When an adlayer of SiCl on Ni/Si-terminated NiSi(111) (1.16 nm² cell) is calculated with RPBE//rev-vdW-DF2 (remark: not checked against measurements), the integral formation energy per adsorbate at 0.9 nm⁻² coverage, vs. SiH4(g), HCl(g) and H2(g) is -1.41 eV, the integral formation energy per adsorbate at 3.5 nm⁻² coverage, vs. SiH4(g), HCl(g) and H2(g) is -1.14 eV, the integral formation energy per adsorbate at 6.9 nm⁻² coverage, vs. SiH4(g), HCl(g) and H2(g) is -0.77 eV, the integral formation energy per adsorbate at 8.6 nm⁻² coverage, vs. SiH4(g), HCl(g) and H2(g) is -0.60 eV and the integral formation energy per adsorbate at 9.5 nm⁻² coverage, vs. SiH4(g), HCl(g) and H2(g) is -0.42 eV.
We ran r2SCAN+rVV10//rev-vdW-DF2 on an adlayer of EtCp on Si-terminated CoSi2(111) (1.12 nm² cell) (remark: not checked against measurements; the surface itself rearranges; the thin slab's top layer has slid) and found that its mean formation energy per adsorbate at 4.5 per nm², against CH4(g) and H2(g) is 7.56 eV.
When an atomic C adlayer on Si-terminated C49-TiSi2(021) (a < c < b) (lateral cell area: 1.36 nm²) is calculated with r2SCAN+rVV10//rev-vdW-DF2 (remark: not checked against measurements; the surface itself rearranges), the mean formation energy per adsorbate at 9.6 per nm², against CH4(g) and H2(g) is 2.08 eV and the mean formation energy per adsorbate at 11.1 per nm², against CH4(g) and H2(g) is 2.15 eV.
We ran optB88-vdW//rev-vdW-DF2 on adsorbed layer of F atoms on Al-terminated RuAl(100) (lateral cell area: 1.07 nm²) (remark: not checked against measurements; the surface itself rearranges; may be far too high, as forms that rebuild the surface were set aside) and found that its E_form per adsorbate (mean, 20.5 nm⁻², F2(g) reference) is -4.01 eV, its E_form per adsorbate (mean, 21.4 nm⁻², F2(g) reference) is -3.93 eV and its E_form per adsorbate (mean, 22.3 nm⁻², F2(g) reference) is -3.85 eV.
We ran optB88-vdW//rev-vdW-DF2 on Al-terminated Al3Ti(110) with an adlayer of CH (lateral cell area: 1.4 nm²) (remark: not checked against measurements) and found that its mean formation energy per adsorbate at 0.7 per nm², against CH4(g) and H2(g) is 1.14 eV, its mean formation energy per adsorbate at 2.1 per nm², against CH4(g) and H2(g) is 1.16 eV, its mean formation energy per adsorbate at 4.3 per nm², against CH4(g) and H2(g) is 1.24 eV and its mean formation energy per adsorbate at 6.4 per nm², against CH4(g) and H2(g) is 1.32 eV.
We ran rev-vdW-DF2 on the (110) facet of CoAl, Al/Co-terminated, with adsorbed N(CH3)2 (lateral cell area: 0.91 nm²) (remark: not checked against measurements; the surface itself rearranges; at best metastable in rev-vdW-DF2; a forced packing, past saturation; lies above a mixture of thinner and denser layers in rev-vdW-DF2) and found that its integral formation energy per adsorbate at 7.7 nm⁻² coverage, vs. CH4(g), NH3(g) and H2(g) is 3.16 eV.
When an atomic Cl overlayer on Si-terminated IrSi(011), with axes b < a < c (lateral cell area: 1.57 nm²) is calculated with rev-vdW-DF2 (remark: not checked against measurements), the E_form per adsorbate (mean, 10.2 nm⁻², Cl2(g) reference) is -1.75 eV.
We ran RPBE//rev-vdW-DF2 on an adsorbed NH2 layer on the Si-terminated (210) surface of TiSi (lattice constants b < c < a) (lateral cell area: 0.97 nm²) (remark: not checked against measurements) and found that its mean formation energy per adsorbate at 1.0 per nm², against NH3(g) and H2(g) is -0.27 eV, its mean formation energy per adsorbate at 4.1 per nm², against NH3(g) and H2(g) is -0.17 eV, its mean formation energy per adsorbate at 6.2 per nm², against NH3(g) and H2(g) is 0.00 eV, its mean formation energy per adsorbate at 8.2 per nm², against NH3(g) and H2(g) is 0.06 eV, its mean formation energy per adsorbate at 12.3 per nm², against NH3(g) and H2(g) is 0.37 eV and its mean formation energy per adsorbate at 13.3 per nm², against NH3(g) and H2(g) is 0.43 eV.
When (CH3)3CN* on Mo(321) (lateral cell area: 1.11 nm²) is calculated with r2SCAN+rVV10//rev-vdW-DF2 (remark: not checked against measurements; a forced packing, past saturation), the integral formation energy per adsorbate at 5.4 nm⁻² coverage, vs. CH4(g), NH3(g) and H2(g) is 2.43 eV.
When an adlayer of EtCp on Co(0001) (1.33 nm² cell) is calculated with r2SCAN+rVV10//rev-vdW-DF2 (remark: not checked against measurements; its magnetic state may differ from rev-vdW-DF2's), the mean formation energy per adsorbate at 0.8 per nm², against CH4(g) and H2(g) is 6.10 eV, the mean formation energy per adsorbate at 1.5 per nm², against CH4(g) and H2(g) is 6.26 eV, the mean formation energy per adsorbate at 2.3 per nm², against CH4(g) and H2(g) is 6.28 eV, the mean formation energy per adsorbate at 3.0 per nm², against CH4(g) and H2(g) is 6.52 eV and the mean formation energy per adsorbate at 3.8 per nm², against CH4(g) and H2(g) is 7.04 eV.
When an adlayer of WCp on W(110) (1.78 nm² cell) is calculated with optB88-vdW//rev-vdW-DF2 (remark: not checked against measurements; at best metastable in rev-vdW-DF2), the integral formation energy per adsorbate at 4.5 nm⁻², W(s)/CH4(g)/H2(g) references is 5.10 eV.
We ran RPBE//rev-vdW-DF2 on an adlayer of RhCp on Rh(211) (lateral cell area: 1.07 nm²) (remark: not checked against measurements) and found that its integral formation energy per adsorbate at 0.9 nm⁻², Rh(s)/CH4(g)/H2(g) references is 5.54 eV, its integral formation energy per adsorbate at 1.9 nm⁻², Rh(s)/CH4(g)/H2(g) references is 5.61 eV, its integral formation energy per adsorbate at 2.8 nm⁻², Rh(s)/CH4(g)/H2(g) references is 6.00 eV and its integral formation energy per adsorbate at 3.7 nm⁻², Rh(s)/CH4(g)/H2(g) references is 6.35 eV.
When an adlayer of Cp on Al-terminated θ-CuAl2(001) (lateral cell area: 1.46 nm²) is calculated with rev-vdW-DF2 (remark: not checked against measurements; the surface itself rearranges), the mean formation energy per adsorbate at 4.8 per nm², against CH4(g) and H2(g) is 5.62 eV and the mean formation energy per adsorbate at 5.5 per nm², against CH4(g) and H2(g) is 5.93 eV.
We ran optB88-vdW//rev-vdW-DF2 on N/MoSi2(10-11) (atomic adlayer, Si-terminated hexagonal-phase substrate) (lateral cell area: 1.07 nm²) (remark: not checked against measurements; the surface itself rearranges) and found that its E_form per adsorbate (mean, 14.1 nm⁻², N2(g) reference) is -1.08 eV.
When adsorbed CH3C on the Si-terminated (112) surface of tetragonal WSi2 (lateral cell area: 1.24 nm²) is calculated with RPBE//rev-vdW-DF2 (remark: not checked against measurements; the surface itself rearranges), the mean formation energy per adsorbate at 5.6 per nm², against CH4(g) and H2(g) is 2.40 eV, the mean formation energy per adsorbate at 6.4 per nm², against CH4(g) and H2(g) is 2.48 eV, the mean formation energy per adsorbate at 8.0 per nm², against CH4(g) and H2(g) is 2.69 eV and the mean formation energy per adsorbate at 8.8 per nm², against CH4(g) and H2(g) is 2.89 eV.
We ran RPBE//rev-vdW-DF2 on an adlayer of Cp on Ir(211) (1.09 nm² cell) (remark: not checked against measurements) and found that its mean formation energy per adsorbate at 0.9 per nm², against CH4(g) and H2(g) is 4.91 eV, its mean formation energy per adsorbate at 1.8 per nm², against CH4(g) and H2(g) is 5.05 eV, its mean formation energy per adsorbate at 2.7 per nm², against CH4(g) and H2(g) is 5.38 eV and its mean formation energy per adsorbate at 3.7 per nm², against CH4(g) and H2(g) is 6.24 eV.